La2AsSe in I41/amd, (001) surface, 9.1 Å film by DFT-r2SCAN -> near-Fermi-level density of states (DOS, window half-width ≈ 0.2 eV) 0.420 states/eV per atom
Pd4Si in P4/nbm by DFT-r2SCAN -> near-Fermi-level density of states (DOS, window half-width ≈ 0.2 eV) 0.414 states/eV per atom